Calculated properties

Task: estimate the r²SCAN result for La4Al4Ge6Si12O13 [Immm].
Answer: magnetization M 0.00 Bohr magnetons per atom

Task: estimate the r²SCAN result for InS (indium sulfide) [C2/m].
Answer: magnetization M 0.00 Bohr magnetons per atom

Q: What does r²SCAN+rVV10 give for In5AsSe9 [P63cm]?
A: The magnetization M is 0.00 Bohr magnetons per atom.

Q: What does r²SCAN give for La3Ti2Ge4N11 [Pba2]?
A: The magnetization M is 0.00 Bohr magnetons per atom.